First-principles data

According to PBEsol, Pt7Ni2 (P-31m) (+2.4% biaxial strain in the (11-20) plane) has a density of states within about 0.2 eV of the Fermi level of 1.609 states/eV per atom, a spin polarisation near the Fermi level of -42.28 %, a largest spin moment on one atom of 0.900 μB, an energy relative to the unstrained cell of 19.40 meV/atom and a mean in-plane stress, positive in tension of 8.778 GPa.